Zn/Hf co-substituted wurtzite GaN with cation-site fractions of 16.7% Zn and 16.7% Hf, (0001) monodomain film, in-plane biaxial strain -2%, a single quasi-random Ga32Zn8Hf8N48 configuration; DFT (LDA) (remark: the same calculation in r2SCAN+rVV10 missed its lab check); piezoelectric constant d33,f of a clamped film (along its normal) 3.09 pm/V
Ti-doped polar orthorhombic HfO2 (Pca2₁) with Ti on 6.25% of cation sites, Hf30Ti2O64 SQS (one configuration), (001) film, in-plane strain -1% biaxial, single domain, long axis labelled 1, polarization axis labelled 3 with its sense taken from the fluorite parent; r2SCAN+rVV10 (remark: not checked against measurements); piezoelectric constant d33,f of a clamped film (along its normal) -2.72 pm/V
wurtzite ZnO with 8.33% Ca on the cation sublattice, (0001) monodomain film, in-plane biaxial strain +2%, a single quasi-random Zn44Ca4O48 configuration; DFT-r2SCAN (remark: the same calculation in r2SCAN+rVV10 missed its lab check); piezoelectric constant d33,f of a clamped film (along its normal) 11.64 pm/V
Pca2_1 HfO2 with 12.5 cat.% La clustered on adjacent cation sites and compensating V_O on 3.12% of O sites, at zero stress, Hf28La4O62 supercell without domain walls, tensor axes: 1 long axis, 3 along P (P = 0 in fluorite); DFT-r2SCAN (remark: not checked against measurements; the polar phase is strongly distorted; functionals disagree widely); piezoelectric constant d33,f of a clamped film (along c) -2.25 pm/V
wurtzite ZnO with 8.33% Be on the cation sublattice, (0001) monodomain film, in-plane biaxial strain -2%, a single quasi-random Zn44Be4O48 configuration; DFT (LDA) (remark: the same calculation in r2SCAN+rVV10 missed its lab check); piezoelectric constant d33,f of a clamped film (along its normal) 3.61 pm/V
Pca2₁ HfO2, (101) thin film under -3% epitaxial strain, equal biaxial, single-domain, Cartesian 1 along the longest lattice vector, 3 along +P with fluorite as the zero of polarization; r2SCAN+rVV10 (remark: not checked against measurements); piezoelectric constant d33,f of a clamped film (along its normal) -6.09 pm/V
Gd-substituted polar orthorhombic Hf0.5Zr0.5O2 with Gd on 12.5% of cation sites and 3.12% of the O sites vacant to compensate it, Hf14Zr14Gd4O62 SQS (one configuration), (001) film, in-plane strain 0% biaxial, single domain, long axis labelled 1, polarization axis labelled 3 with its sense taken from the fluorite parent; DFT-PBEsol (remark: not checked against measurements); piezoelectric constant d33,f of a clamped film (along its normal) -1.92 pm/V
wurtzite AlN with Lu on 8.33% of the cation sites, (0001) film at -2% biaxial strain, one quasi-random Al44Lu4N48 cell, single domain; DFT-PBEsol (remark: the same calculation in r2SCAN+rVV10 missed its lab check); piezoelectric constant d33,f of a clamped film (along its normal) 3.75 pm/V
polar orthorhombic (Pca21) Hf0.5Zr0.5O2 with Mg on 3.12% of the cation sites and compensating vacancies on 1.56% of the O sites, (001) film at -3% biaxial strain, one quasi-random Zr16Hf15MgO63 cell, single domain, axis 1 the long one and 3 along the polarization as counted from fluorite; DFT (LDA) (remark: not checked against measurements; functionals disagree widely); piezoelectric constant d33,f of a clamped film (along its normal) -0.88 pm/V
polar orthorhombic (space group No. 29) Hf0.5Zr0.5O2 co-substituted with Al (12.5% of cation sites) and Si (6.25% of cation sites) plus compensating O-site vacancies (3.12% of O sites), 0 GPa, Hf13Zr13Al4Si2O62 quasirandom supercell, single configuration, single domain, 1-axis on the long axis, 3-axis on the polarization vector as defined from cubic fluorite; DFT-HSE06 (remark: not checked against measurements; the polar phase is strongly distorted; functionals disagree widely); piezoelectric constant d33,f of a clamped film (along c) -3.56 pm/V
wurtzite GaN with La on 33.3% of the cation sites, (0001) film at -2% biaxial strain, one quasi-random Ga32La16N48 cell, single domain; DFT (LDA) (remark: the same calculation in r2SCAN+rVV10 missed its lab check; functionals disagree widely); piezoelectric constant d33,f of a clamped film (along its normal) 1.41 pm/V
Al-substituted polar orthorhombic ZrO2 with Al on 6.25% of cation sites and 1.56% of the O sites vacant to compensate it, Zr30Al2O63 SQS (one configuration), (001) film, in-plane strain -3% biaxial, single domain, long axis labelled 1, polarization axis labelled 3 with its sense taken from the fluorite parent; r2SCAN+rVV10 (remark: not checked against measurements; functionals disagree widely); piezoelectric constant d33,f of a clamped film (along its normal) -0.73 pm/V
Mg/Hf co-substituted wurtzite GaN with cation-site fractions of 8.33% Mg and 8.33% Hf, (0001) monodomain film, in-plane biaxial strain 0%, a single quasi-random Ga40Mg4Hf4N48 configuration; DFT (LDA) (remark: the same calculation in r2SCAN+rVV10 missed its lab check); piezoelectric constant d33,f of a clamped film (along its normal) 3.99 pm/V
Sr-substituted polar orthorhombic Hf0.5Zr0.5O2 with Sr on 6.25% of cation sites and 3.12% of the O sites vacant to compensate it, Hf15Zr15Sr2O62 SQS (one configuration), (001) film, in-plane strain -2% biaxial, single domain, long axis labelled 1, polarization axis labelled 3 with its sense taken from the fluorite parent; DFT (LDA) (remark: not checked against measurements; functionals disagree widely); piezoelectric constant d33,f of a clamped film (along its normal) -3.46 pm/V
Mo-substituted orthorhombic Pca2_1 ZrO2 (Mo on 12.5% of cation sites) compensated by vacancies on 6.25% of cation sites, 0 GPa, Zr26Mo4O64 quasirandom supercell, single configuration, single domain, 1-axis on the long axis, 3-axis on the polarization vector as defined from cubic fluorite; DFT-r2SCAN (remark: not checked against measurements; functionals disagree widely); piezoelectric constant d33,f of a clamped film (along c) -3.79 pm/V
Mg/Si co-substituted wurtzite AlN with cation-site fractions of 16.7% Mg and 16.7% Si, (0001) monodomain film, in-plane biaxial strain +3%, a single quasi-random Al32Mg8Si8N48 configuration; DFT-PBEsol (remark: the same calculation in r2SCAN+rVV10 missed its lab check); piezoelectric constant d33,f of a clamped film (along its normal) 9.24 pm/V
polar orthorhombic (space group No. 29) ZrO2 co-substituted with La (6.25% of cation sites) and Gd (6.25% of cation sites) plus compensating O-site vacancies (3.12% of O sites), 0 GPa, Zr28La2Gd2O62 quasirandom supercell, single configuration, single domain, 1-axis on the long axis, 3-axis on the polarization vector as defined from cubic fluorite; DFT-PBEsol (remark: not checked against measurements; the polar phase is strongly distorted; functionals disagree widely); piezoelectric constant d33,f of a clamped film (along c) 3.00 pm/V
Ce-doped polar orthorhombic ZrO2 (Pca2₁) with Ce on 6.25% of cation sites, Zr30Ce2O64 SQS (one configuration), (111) film, in-plane strain +3% biaxial, single domain, long axis labelled 1, polarization axis labelled 3 with its sense taken from the fluorite parent; DFT-PBEsol (remark: not checked against measurements); piezoelectric constant d33,f of a clamped film (along its normal) 2.75 pm/V
Ti-doped polar orthorhombic Hf0.5Zr0.5O2 (Pca2₁) with Ti on 12.5% of cation sites, Hf14Zr14Ti4O64 SQS (one configuration), (001) film, in-plane strain +2% biaxial, single domain, long axis labelled 1, polarization axis labelled 3 with its sense taken from the fluorite parent; DFT-PBEsol (remark: not checked against measurements); piezoelectric constant d33,f of a clamped film (along its normal) -9.11 pm/V
polar orthorhombic (Pca21) Hf0.5Zr0.5O2 with Al on 6.25% of the cation sites and compensating vacancies on 1.56% of the O sites, (001) film at -3% biaxial strain, one quasi-random Hf15Zr15Al2O63 cell, single domain, axis 1 the long one and 3 along the polarization as counted from fluorite; DFT-r2SCAN (remark: not checked against measurements); piezoelectric constant d33,f of a clamped film (along its normal) -0.42 pm/V
polar o-phase (Pca21) Hf0.5Zr0.5O2 containing uncompensated O vacancies at a site concentration of 3.12%, Hf16Zr16O62 SQS (one configuration), (111) film, in-plane strain 0% biaxial, single domain, long axis labelled 1, polarization axis labelled 3 with its sense taken from the fluorite parent; r2SCAN+rVV10 (remark: not checked against measurements); piezoelectric constant d33,f of a clamped film (along its normal) -2.65 pm/V
polar o-phase (Pca21) HfO2 containing uncompensated O vacancies at a site concentration of 3.12%, -2% biaxially strained single-domain (111) film, Hf32O62 cell, axes 1 and 3 along the long axis and the fluorite-referenced polarization, respectively; DFT-r2SCAN (remark: not checked against measurements); piezoelectric constant d33,f of a clamped film (along its normal) -2.50 pm/V
Ca/Hf co-substituted wurtzite AlN with cation-site fractions of 16.7% Ca and 16.7% Hf, (0001) monodomain film, in-plane biaxial strain +1%, a single quasi-random Al32Ca8Hf8N48 configuration; DFT-PBEsol (remark: the same calculation in r2SCAN+rVV10 missed its lab check); piezoelectric constant d33,f of a clamped film (along its normal) 11.33 pm/V
Ca/Ti co-substituted wurtzite GaN with cation-site fractions of 16.7% Ca and 16.7% Ti, (0001) monodomain film, in-plane biaxial strain +2%, a single quasi-random Ga32Ca8Ti8N48 configuration; DFT-PBEsol (remark: the same calculation in r2SCAN+rVV10 missed its lab check); piezoelectric constant d33,f of a clamped film (along its normal) 7.74 pm/V
wurtzite AlN with Ca on 16.7% of the cation sites and Zr on 16.7% of the cation sites, (0001) film at +2% biaxial strain, one quasi-random Al32Ca8Zr8N48 cell, single domain; DFT (LDA) (remark: the same calculation in r2SCAN+rVV10 missed its lab check); piezoelectric constant d33,f of a clamped film (along its normal) 15.57 pm/V
wurtzite AlN with 16.7% Y on the cation sublattice, (0001) monodomain film, in-plane biaxial strain -1%, a single quasi-random Al40Y8N48 configuration; DFT-r2SCAN (remark: the same calculation in r2SCAN+rVV10 missed its lab check); piezoelectric constant d33,f of a clamped film (along its normal) 4.98 pm/V
Sc-substituted polar orthorhombic HfO2 with Sc on 12.5% of cation sites and 3.12% of the O sites vacant to compensate it, Hf28Sc4O62 SQS (one configuration), (001) film, in-plane strain +2% biaxial, single domain, long axis labelled 1, polarization axis labelled 3 with its sense taken from the fluorite parent; r2SCAN+rVV10 (remark: not checked against measurements); piezoelectric constant d33,f of a clamped film (along its normal) -4.19 pm/V
Er-substituted polar orthorhombic Hf0.5Zr0.5O2 with Er on 6.25% of cation sites and 1.56% of the O sites vacant to compensate it, Hf15Zr15Er2O63 SQS (one configuration), (111) film, in-plane strain 0% biaxial, single domain, long axis labelled 1, polarization axis labelled 3 with its sense taken from the fluorite parent; r2SCAN+rVV10 (remark: not checked against measurements); piezoelectric constant d33,f of a clamped film (along its normal) -1.93 pm/V
wurtzite GaN with Y on 16.7% of the cation sites, (0001) film at +2% biaxial strain, one quasi-random Ga40Y8N48 cell, single domain; DFT (LDA) (remark: the same calculation in r2SCAN+rVV10 missed its lab check); piezoelectric constant d33,f of a clamped film (along its normal) 7.20 pm/V
wurtzite GaN with In on 8.33% of the cation sites, (0001) film at 0% biaxial strain, one quasi-random Ga44In4N48 cell, single domain; DFT (LDA) (remark: the same calculation in r2SCAN+rVV10 missed its lab check); piezoelectric constant d33,f of a clamped film (along its normal) 2.21 pm/V
Ce-doped polar orthorhombic Hf0.5Zr0.5O2 (Pca2₁) with Ce on 12.5% of cation sites, Hf14Zr14Ce4O64 SQS (one configuration), (001) film, in-plane strain +2% biaxial, single domain, long axis labelled 1, polarization axis labelled 3 with its sense taken from the fluorite parent; r2SCAN+rVV10 (remark: not checked against measurements); piezoelectric constant d33,f of a clamped film (along its normal) -7.02 pm/V
Ca-substituted polar orthorhombic Hf0.5Zr0.5O2 with Ca on 3.12% of cation sites and 1.56% of the O sites vacant to compensate it, Zr16Hf15CaO63 SQS (one configuration), (111) film, in-plane strain 0% biaxial, single domain, long axis labelled 1, polarization axis labelled 3 with its sense taken from the fluorite parent; r2SCAN+rVV10 (remark: not checked against measurements); piezoelectric constant d33,f of a clamped film (along its normal) -2.13 pm/V